Q: What does r2SCAN+rVV10 give for As4 Hg2 Si1 Sn1 in I-4?
A: The cell volume per atom is 25.9 Å³ per atom.

Task: estimate the r2SCANh result for Mg1 O32 Te8 Zn7 in C2.
Answer: magnetization M 0.00 Bohr magnetons per atom

Q: What does DFT-HSE06 give for Cs1 La1 Te3 Zn1 in Cmcm?
A: The formation energy from the elements is -1.35 eV per atom.

Q: What does r2SCAN+rVV10 give for GeICl3 in P21/m?
A: The cell volume per atom is 33.7 Å³ per atom.

Task: estimate the DFT-r2SCAN result for the (111) facet of B2 Fe2 Ir1 in P4/mbm.
Answer: work function Φ 5.00 eV

Task: estimate the DFT-r2SCAN result for Zr3Sn2S8 in C2/m.
Answer: calculated smallest direct gap 0.98 eV

Task: estimate the DFT-r2SCAN result for the neutral O vacancy (VO) in O5 Sr2 Ti2 in P4/mmm.
Answer: M_tot(with vacancy) − M_tot(pristine) 0.01 μ_B

Task: estimate the DFT-r2SCAN result for CsAu2In5 in Immm.
Answer: ρ_calc 8.45 g/cm3, ΔE vs. competing phases 34 meV/atom, atomisation energy per atom 2.71 eV per atom and Fermi-level density of states 0.32 per eV per atom

Experimentally, BiFeO3 (R3c) has a Néel temperature of 643 K (bulk form).
Q: What does r2SCAN+U+rVV10 fit to orders, Monte Carlo give for β-BiFeO3 in Pnma (transition: Néel)?
A: The T_N (fit to magnetic configurations) is 516 K.

Task: estimate the DFT-r2SCAN result for Ta2W7Si18 in P42/mmc (no spin).
Answer: calculated band-gap energy 0.00 eV

Task: estimate the DFT-r2SCAN result for AlCr2S4 in Fd-3m.
Answer: cell volume per atom 18.1 Å³ per atom

Task: estimate the DFT-r2SCAN result for Bi3 Ge6 O18 Zr1 in P3.
Answer: largest atomic magnetic moment 0.23 μ_B, magnetization 0.00 T and energy change from FM to the most stable non-FM ordering -3 meV per magnetic atom

Task: estimate the DFT-r2SCAN result for Ca1 Ir4 La8 in C2/m.
Answer: ρ_calc 6.97 g/cm3, ΔE vs. competing phases 8 meV/atom, atomisation energy per atom 5.39 eV per atom and Fermi-level density of states 0.78 per eV per atom

Task: estimate the r2SCAN+rVV10 result for As2 Cs1 Ni2 in C2/m.
Answer: ρ_calc 5.87 g/cm3, ΔE vs. competing phases -40 meV/atom, atomisation energy per atom 3.82 eV per atom and Fermi-level density of states 0.32 per eV per atom

Task: estimate the RPA, on RPBE's structures result for the (110) surface of Sr2PdAl2 in C2/c (sites: 1).
Answer: E_ads(O) from the RPA -2.73 eV

Q: What does derived from HSE06, and from the study of self-trapping (r2SCAN, with the carrier's self-interaction removed), with any spin-orbit correction give for Ba4 Nb2 O9 in P321?
A: The calculated Eg (incl. any SOC shift) − STH level depth is 2.94 eV.